{"formula": "ordered Mg0.5Zn0.5Se0.75Te0.25", "sg": "P3m1, trigonal", "case": "in the Mg2Cd2Se3Te lattice", "xc": "PBE0", "theoretical smallest direct gap [eV]": 2.136}
{"formula": "1T-HfSe2", "sg": "P-3m1", "xc": "LDA", "volume [Å³ per atom]": 23.4}
{"formula": "wurtzite AlSb", "lab value": "AlSb (F-43m): smallest direct gap = 2.15 eV", "xc": "HSE06", "theoretical smallest direct gap [eV]": 1.685}
{"formula": "LiAgClBr", "sg": "P3m1, trigonal", "case": "biaxial ε∥ = +2%, (10-10) plane", "xc": "PET-OMAD-S (machine-learned potential)", "remark": "without LO-TO splitting", "highest zone-center phonon [cm⁻¹]": 278}